Computed values

HSE run on diamond-cubic germanium (Fd-3m), Ta substitutional (TaGe) (remark: this charge state isn't settled) finished: nearest-neighbor Ta-Ge distance (charge state +1) = 2.62 Å, displacement of Ta from the lattice site in charge state +1 = 2.20 Å